compound, symmetry, system, functional, result
Sc5InN6, Cmmm, +1.5% shear strain between [100] and [001], DFT (PBE), mean distance to the nearest neighbour 2.244 Å; shortest distance from In to its first shell of neighbours 2.275 Å; longest distance from In to its first shell of neighbours 2.358 Å
ordered Sr₀.₅Ba₀.₅TiO₃, P4/mmm, constrained to the SrBaHf₂O₆ lattice, DFT (PBE), mean distance to the nearest neighbour 2.248 Å; mean distance from the Ti site to its 6 nearest neighbours 2.092 Å